First-principles data

Crystal, System, Theory, Remark, Result
gaseous Ni(PF3)4, name: tetrakis(trifluorophosphine)nickel, PBE0-D3(BJ)//ωB97X-D3(BJ), not checked against measurements, electron affinity (adiabatic) 0.71 eV; E(neutral) − E(anion) at the anion's equilibrium geometry 3.40 eV
gaseous C5F7 (SMILES F[C]1C(F)=C(F)C(F)(F)C1(F)F), -, ωB97M-V//ωB97X-D3(BJ), not checked against measurements, electron affinity (adiabatic) 2.31 eV
gaseous CO2, name: carbon dioxide, ωB97M-V//ωB97X-D3(BJ), not checked against measurements; the ion is at best metastable, electron affinity (adiabatic) -0.52 eV; E(neutral) − E(anion) at the anion's equilibrium geometry 1.12 eV
gaseous Ga(vinyl), name: vinylgallium, CCSD(T)//ωB97X-D3(BJ), not checked against measurements; more diffuse functions might bind the anion more; the ion is at best metastable, electron affinity (adiabatic) 0.06 eV; E(neutral) − E(anion) at the anion's equilibrium geometry 0.07 eV
gaseous TeF4, name: tellurium tetrafluoride, ωB97M-V//ωB97X-D3(BJ), -, electron affinity (adiabatic) 2.07 eV
gaseous C6H5I, name: iodobenzene, B2GP-PLYP-D3(BJ)//ωB97X-D3(BJ), not checked against measurements, electron affinity (adiabatic) 0.36 eV; E(neutral) − E(anion) at the anion's equilibrium geometry 1.92 eV
gaseous Ni(CO)2(SMe2), name: dicarbonyl(dimethyl sulfide)nickel, PBE0-D3(BJ)//ωB97X-D3(BJ), not checked against measurements; the double hybrid and the other functionals disagree; more diffuse functions might bind the anion more, electron affinity (adiabatic) 0.32 eV; E(neutral) − E(anion) at the anion's equilibrium geometry 0.41 eV
gaseous C6H6O2P (SMILES O=[P](O)c1ccccc1), -, ωB97M-V//ωB97X-D3(BJ), not checked against measurements, electron affinity (adiabatic) 2.17 eV
gaseous CH2FCN, name: fluoroacetonitrile, ωB97M-V//ωB97X-D3(BJ), not checked against measurements, EA_ad (anion greatly elongated) 0.02 eV; anion VDE (highly stretched anion) 2.96 eV
gaseous CH3C(CH2)(CH3)SH, -, ωB97M-V//ωB97X-D3(BJ), not checked against measurements, adiabatic EA with the anion optimized to a complex of weakly interacting fragments 2.27 eV
gaseous SeF4, name: selenium tetrafluoride, r2SCAN-D4//ωB97X-D3(BJ), this method's mean absolute error is over its lab check's limit, electron affinity (adiabatic) 2.41 eV
gaseous Rh(OMe), name: methoxorhodium, PBE0-D3(BJ)//ωB97X-D3(BJ), not checked against measurements; a ground state's spin is unsure, electron affinity (adiabatic) 1.00 eV